Simulation summary

formula	symmetry	case	functional	result
Au5Al	No. 189	neutral Al on the Au site (Al_Au) (next to 2 Al and 10 Au), simulation box of 36 atoms	DFT-r2SCAN	density of states within about 0.4 eV of the Fermi level 0.288 states/eV per atom
ZrAuGaSn	No. 47	Zn atom occupying a Ga lattice site (Zn_Ga), on 1 of 8 sublattice sites	DFT-r2SCAN	density of states within about 0.4 eV of the Fermi level 0.392 states/eV per atom
Sc3As2Se	No. 12	Ge atom occupying an As lattice site (Ge_As), on 1 of 10 sublattice sites	HSEsol	density of states within about 0.4 eV of the Fermi level 0.216 states/eV per atom
Zr6RuTe2	P31m	neutral Te interstitial, 27-atom cell	r²SCAN+SOC	density of states within about 0.4 eV of the Fermi level 0.669 states/eV per atom
Zr4NbNi5Sn5	R3m	Ge substituting for Sn (site 5 of 5), 1 in 15	rev-vdW-DF2	density of states within about 0.4 eV of the Fermi level 0.315 states/eV per atom
Ba2SrIn	P4mm	neutral C interstitial, 32-atom cell	DFT-r2SCAN	density of states within about 0.4 eV of the Fermi level 1.038 states/eV per atom
Ca6GaAu7	No. 1	dopants on mutually distant sites	DFT-HSE06	density of states within about 0.4 eV of the Fermi level 0.401 states/eV per atom
niobium nitride (NbN)	No. 189	Ti atom occupying a Nb lattice site (Ti_Nb) (3-fold site), on 1 of 18 sublattice sites	DFT-r2SCAN	density of states within about 0.4 eV of the Fermi level 0.101 states/eV per atom
MgInAl	No. 107	neutral missing Al atom (V_Al), simulation box of 27 atoms	DFT-HSE06	density of states within about 0.4 eV of the Fermi level 0.364 states/eV per atom
RuCo	No. 166	Ag atom occupying a Ru lattice site (Ag_Ru) (next to 6 Co and 6 Ru), with 25% silver	DFT-PBEsol	density of states within about 0.4 eV of the Fermi level 1.226 states/eV per atom; spin polarisation near the Fermi level -23.82 %; net spin moment of the cell 5.519 μB; largest spin moment on one atom 1.741 μB
WAl5	P6322	-	rev-vdW-DF2	density of states within about 0.4 eV of the Fermi level 0.185 states/eV per atom
Ta2NbMoSe8	P-6m2	neutral Mo-on-Ta antisite, 36-atom cell	DFT-r2SCAN	density of states within about 0.4 eV of the Fermi level 0.505 states/eV per atom